First-principles data

| compound | theory | remark | surface exchange rate per path for the adatom at 25 °C [s⁻¹] | surface exchange rate per path for the adatom at 100 °C [s⁻¹] | surface exchange rate per path for the adatom at 250 °C [s⁻¹] | surface exchange rate per path for the adatom at 400 °C [s⁻¹] |
|---|---|---|---|---|---|---|
| single Cu adatom on a pseudomorphic Co monolayer on Cu(100) | transition-state theory on RPBE with PBEsol's prefactor | not checked against measurements; the added element's arrangement is assumed; the prefactor is assumed, and may be tenfold off | 7.3e+06 | 1e+08 | 2e+09 | 1.1e+10 |